formula & space group & case & method & remark & result \\
\hline
Ca3 In1 O4 & Pm-3m & wavelength: 633, thickness: 10 & PBEsol, for the best-conducting or the mean polarisation & - & energy of the lowest plasmon for the best-conducting or the mean polarisation 1.45 eV; photon energy at which transitions between bands give an ε2 of 1 for the best-conducting or the mean polarisation 2.57 eV \\
Ba2Th3N4 & P-3m1 & - & r2SCAN, for the best-conducting or the mean polarisation & - & energy of the lowest plasmon for the best-conducting or the mean polarisation 2.18 eV \\
As1 Ge5 Te4 & I4/mmm & - & r2SCAN+rVV10, for the best-conducting or the mean polarisation & above a zero of ε1 at 0.72 eV that is too damped to count & energy of the lowest plasmon for the best-conducting or the mean polarisation 5.69 eV \\
N7 Nd3 Th4 & R3 & - & r2SCAN, for the best-conducting or the mean polarisation & - & energy of the lowest plasmon for the best-conducting or the mean polarisation 2.11 eV \\
ordered AgW$_{0.5}$Mo$_{0.5}$O$_{3}$ & Fm-3m & - & r2SCAN, for the best-conducting or the mean polarisation & - & energy of the lowest plasmon for the best-conducting or the mean polarisation 1.98 eV \\
SrZr2N3 & P-3m1 & - & r2SCAN, for the best-conducting or the mean polarisation & - & energy of the lowest plasmon for the best-conducting or the mean polarisation 1.77 eV \\
Ba3 O2 Rb1 & Cmcm & - & r2SCAN, for the best-conducting or the mean polarisation & - & energy of the lowest plasmon for the best-conducting or the mean polarisation 2.04 eV \\
Hf1 N4 Sc3 & Pm-3m & wavelength: 633, thickness: 10 & r2SCAN, for the best-conducting or the mean polarisation & - & energy of the lowest plasmon for the best-conducting or the mean polarisation 1.87 eV \\
In3GeO6 & Ia-3 & - & r2SCAN, for the best-conducting or the mean polarisation & - & energy of the lowest plasmon for the best-conducting or the mean polarisation 1.78 eV \\
Sc2GeTe & R-3m & - & r2SCAN, for the best-conducting or the mean polarisation & above a zero of ε1 at 0.47 eV that is too damped to count & energy of the lowest plasmon for the best-conducting or the mean polarisation 16.34 eV \\
VRu2Rh8Ir & Pmm2 & - & r2SCAN, for the best-conducting or the mean polarisation & - & energy of the lowest plasmon for the best-conducting or the mean polarisation 9.66 eV \\
C2 Hf1 Ta1 & R-3m & - & r2SCAN, for the best-conducting or the mean polarisation & above a zero of ε1 at 1.97 eV that is too damped to count & energy of the lowest plasmon for the best-conducting or the mean polarisation 22.50 eV \\